Calculations on In+Ta co-substituted Hf<sub>0.5</sub>Zr<sub>0.5</sub>O<sub>2</sub> with the tetragonal P42/nmc structure (cation-site fractions: 3.12% In, 3.12% Ta) (fully relaxed Hf<sub>15</sub>Zr<sub>15</sub>InTaO<sub>64</sub> supercell, one special quasi-random structure) with r2SCAN+rVV10 yield an effective coordination of Ta atoms of 5.0, an average bond length of Ta of 1.970 angstrom, an effective coordination of O atoms of 3.2 and an average bond length of O of 2.137 angstrom.
With r2SCAN + transition-state theory with a kT/h prefactor, we obtain for an O vacancy near the o-Hf<sub>0.5</sub>Zr<sub>0.5</sub>O<sub>2</sub>(100)/a-SiO<sub>2</sub> interface (0.3 Å into the orthorhombic Hf0.5Zr0.5O2 from interface 1, total charge +2, reaction: H in the O vacancy + H on a nearby anion → the vacancy + H2) (remark: one path at one site in one model; an end point may not be fully relaxed; more than one step, with one saddle converged; not checked against measurements) a common logarithm of the forward rate coefficient in s⁻¹, with zero-point correction, at 125 °C of 9.9 and a common logarithm of the forward rate coefficient in s⁻¹, with zero-point correction, at 400 °C of 11.3.
With HSE06-D3(BJ)//r2SCAN+rVV10, we obtain for the reaction Al(hfac)2* + Hhfac(g) → Al(hfac)3* + H* (on O) at a top Al atom (originally bonded to 3 O) on bare α-Al2O3(0001) (1.37 nm² cell) (remark: not checked against measurements; a state may be metastable; crowded by its periodic images) a ΔE of ligand uptake of -2.26 eV.
With ωB97M-V//r2SCAN+rVV10, we obtain for MoO2Cl2 adsorbed on a full inhibitor layer of trimethoxy(propyl)silane (bound by Si(nPr)(OMe)3 + H* → SiC5H13O2* + CH4O; 0.7 per nm²) on methylated a-SiO<sub>2</sub> (SiOCH model) with 2.8 Si-CH<sub>3</sub> and 1.4 OH per nm² (1.45 nm² supercell) (remark: not checked against measurements; one patch of a glass that a learned potential made; the slab may have a lower form) an adsorption energy for molecular (undissociated) adsorption, negative if favourable of -0.58 eV.
Calculations on SiCl<sub>2</sub>N(CH<sub>3</sub>)<sub>2</sub>* → N(CH<sub>3</sub>)<sub>2</sub>* + SiCl<sub>2</sub>* on Si-terminated NbSi<sub>2</sub>(10-12) with rev-vdW-DF2 (remark: this method missed its lab check) yield an energy barrier for the surface reaction from the adsorbed initial state of 0.60 eV.
Calculations on O interstitial defect in amorphous InGaZnO<sub>4</sub> (at a site where it rests at charge 0 as a peroxide ion, with O bonded to Ga at 1.95 Å, In at 2.29 Å, and O bonded to Ga at 1.90 Å, Zn at 1.97 Å) with DD-PBE0 (remark: a learned potential made the glass; not checked against measurements, and a related check on crystals missed; one site in one model) yield a charge-state transition level (-2/0) under the CBM of 1.25 eV and a charge-state transition level (-2/0) referenced to the VBM of 2.17 eV.
Calculations on the gas-phase ion-pair dissociation e⁻ + C<sub>3</sub>F<sub>6</sub> → CF<sub>2</sub>CFCF<sub>2</sub>⁺ + F⁻ + e⁻ (parent molecule: hexafluoropropene) with CCSD(T)//ωB97X-D3(BJ) (remark: not checked against measurements) yield a thermochemical threshold at 0 K of 9.62 eV.
Calculations on a Si dangling bond (backed by three Si, a model of the Pb1 centre) with added F near the interface of Si4O5N2 on Si(001) (1.1 Å into the Si from interface 2) with HISS (remark: one site in one model; shallow levels aren't counted; a lower structure may be missing) yield a single stable charge state over the full range of E<sub>F</sub> in the Si gap of 0.00 e.
With r2SCAN-D4/SMD//B3LYP-D4, we obtain for the aqueous cleavage of the Ge-Si bond of Ge(OSiH3)3-SiH3 (a cluster model of SiGe under its native oxide) by HF (3 additional explicit water molecules, 1 M etchant, associative mechanism, second alternative to the lowest pathway found) (remark: this method missed its lab check; ωB97M-V's barriers for Ge and SiGe are far above those from measured etch rates) an activation free energy at 25 °C (largest rise from the reactants or any earlier minimum) of 173.0 kJ mol⁻¹.
With r2SCAN+rVV10, we obtain for the reaction aniline → C6H6N* + H* (by C-H scission) on pristine NiSi(010) in the Pnma setting, where b is the smallest lattice parameter (1.13 nm² supercell) (remark: the slab has a lower form) a C–H separation at the saddle point for the bond that breaks of 1.33 angstrom and a minimum possible magnitude of the transition state's imaginary frequency of 795 cm-1.
With r2SCAN + dilute-defect thermodynamics, we obtain for Pt on Si's site in Pt2Si (space group I4/mmm) (remark: not checked against measurements) an effective energy of formation of the defect at low temperature, stoichiometric crystal of 2.86 eV.
Calculations on B<sub>2</sub>Mo<sub>2</sub>Ta (space group P4/mbm) (r2SCAN-optimized geometry) with PBEsol + Boltzmann transport with a constant relaxation time (remark: the same calculation in r2SCAN missed its lab check on Hall coefficients for a constant mean free path) yield an ordinary low-field Hall coefficient R<sub>H</sub> for B ∥ a at 295 K (negative for electrons) of -2.57 ×10⁻¹⁰ m³/C, a low-field ordinary Hall coefficient R<sub>H</sub> at 295 K for B ∥ c of -3.60 ×10⁻¹⁰ m³/C and a directional mean of the ordinary Hall coefficient for ω<sub>cτ</sub> ≪ 1 at 295 K (R<sub>H</sub> < 0 for electrons) of -2.91 ×10⁻¹⁰ m³/C.
Calculations on a Si atom (bonded to N and 3 C) of intact adsorbed SiMe3(NMe2) on surface-hydroxylated m-HfO<sub>2</sub>(-111) (2.3 OH_t and 2.3 OH_br per nm²) (coverage 0.76 × 10¹⁴ cm⁻²) with r2SCAN ΔSCF on r2SCAN+rVV10 geometries (remark: its lab check passed, but had no case like this) yield a Si 2p3/2 core-electron binding energy (CEBE) from the adsorbate-free substrate's vacuum level on a scale anchored to one measured line of 105.92 eV.
With LDA, we obtain for rutile TiO2 with 1 Si for Ti in 8 formula units ((101) film clamped to the lattice of SnO2, space group P1, the ideal rutile cell's axes, single domain at 0 K and fixed strain) (remark: the same calculation in r2SCAN+rVV10 missed its lab check; the cell is polar, so this may be a frozen ferroelectric's response; r2SCAN+rVV10 missed a lab check of how strain shifts anatase's soft mode; undoped rutile TiO2 comes out much too soft) a through-thickness polarization induced by a 1 MV/cm field (polarity with the stronger response) of 4.86 μC/cm² and an out-of-plane energy storage density at 1 MV/cm (softer polarity) of 2.41 J/cm³.
Calculations on CO adsorbed on Al-terminated RuAl(100) with optB88-vdW//rev-vdW-DF2 (remark: the same calculation in rev-vdW-DF2 missed its lab check) yield an E<sub>ad</sub> (negative = bound) of -0.88 eV and a formation energy relative to CH<sub>4</sub>(g), H<sub>2</sub>O(g) and H<sub>2</sub>(g) of 1.76 eV.
Calculations on the aqueous cleavage of the Si-O bond of Si(CH3)(OH)2-OSiH3 (a cluster model of a low-k organosilicate) by HF2⁻ (3 further explicit waters, etchant at 1 mol/L, associative path) with ωB97M-V/C-PCM//B3LYP-D4 (remark: this method missed its lab check; the change with temperature is unreliable) yield a log10 k (Eyring, per bond, k in s⁻¹, 80 °C, 1 M etchant) of 2.4.
With ωB97X-D3(BJ), we obtain for the reactant complex of the gas-phase reaction WCl5 + HOSiH2OSiH2OH → W(OSiH2OSiH2OH)Cl4 + HCl (doublet; path: proton relay through the neighboring OH; second reactant: a molecular model of a pair of neighbouring silanols; surface modeled: silica) a S − ΣS(free reactants) at 298 K, 1 bar of -182.2 J/(mol K), a Hirshfeld group charge Q of the atoms originating from the first reactant of -0.22 e and a net spin population on the first reactant fragment of 0.98.
With a collision-limit estimate on ωB97M(2)//PBE0-D3(BJ), we obtain for the gas-phase reaction Si(vinyl)4 → Si(vinyl)3 + vinyl (remark: not checked against measurements) a log10 k<sub>∞</sub> (s⁻¹), upper bound, 200 °C of -25.8, a log10 k<sub>∞</sub> (s⁻¹), upper bound, 300 °C of -17.9 and a log10 k<sub>∞</sub> (s⁻¹), upper bound, 400 °C of -12.3.
Calculations on formation of the H⁺ fragment ion from gaseous SiHF<sub>2</sub>I⁺ by neutral loss of SiF<sub>2</sub>I with ωB97M-V//ωB97X-D3(BJ) (remark: not checked against measurements) yield an E<sub>diss</sub> at 0 K of 7.48 eV.
With LAK on r2SCAN geometries, we obtain for an O atom (bonded to 1 In, 1 Ga and 1 Zn; 3.62 Å from the defect) at an O vacancy holding two H (charge 0; as two H on metals; the missing O was bonded to 2 In and 1 Zn; nearest metals In at 2.0 Å, Zn at 2.3 Å, In at 2.4 Å, Ga at 2.8 Å and Ga at 3.4 Å) in a-InGaZnO (In:Ga:Zn = 3:2:1) (remark: such values missed their lab check; a learned potential made the glass) a NQCC C_Q for ¹⁷O of 3.17 MHz.
With r2SCAN+rVV10, we obtain for OH adsorbate on a distorted, bare cubic TaN(100) slab (molecular adsorption, coverage 0.65 nm⁻²) (remark: the thin slab distorts; the surface is metastable, as it has a lower form) a shortest O(adsorbate)-Ta(surface) bond length of 1.94 angstrom and a largest change in d(O–H) from the free to the adsorbed molecule of -0.012 angstrom.
Calculations on the reaction SiF4(g) → SiF3* + F* (dissociative adsorption) at the two atoms of one dimer (bare Si and bare Si) on otherwise chlorine-covered, 2×1-reconstructed (001) surface of silicon (2.36 nm² supercell) with HSE06-D3(BJ)//r2SCAN+rVV10 (remark: its k-points omit Γ, so the gap may be too wide) yield a theoretical electronic gap of the thin slab model with its surface states prior to the reaction step of 1.56 eV, an E<sub>HOMO</sub> − E<sub>vac</sub> of the slab before the reaction step of -6.31 eV, a slab ε<sub>LUMO</sub> referenced to the vacuum level (before reaction) of -4.75 eV, a theoretical gap between the highest occupied and lowest unoccupied levels of the thin slab at the transition state (surface states included) of 2.14 eV and a theoretical thin-slab band gap including surface states with the products adsorbed of 2.29 eV.
With ωB97M-V//ωB97X-D3(BJ), we obtain for gaseous LuH2 (name: lutetium dihydride) a Lu 6s character of the orbital vacated on vertical ionization of 49 %, a Lu 5d character of the orbital vacated on vertical ionization of 19 %, a H 1s character of the orbital vacated on vertical ionization of 12 %, a fraction of the vertically ionized orbital outside the occupied free-atom shells of 20 % and a hole-orbital RMS radius (vertical ionisation) of 1.9 angstrom.
Calculations on the reaction Ir(EtCp)(chd)* → Ir(chd)* + (EtCp)* on Ir(111) precovered with 1.2 (EtCp) per nm² (1.61 nm² cell, chd: 1,3-cyclohexadiene) with optB88-vdW//rev-vdW-DF2 (remark: the same calculation in rev-vdW-DF2 missed its lab check on clean surfaces' barriers; DFT didn't follow the whole path; the saddle is mainly another motion than the bond's breaking) yield an energy barrier for the surface reaction from the adsorbed initial state of 0.81 eV.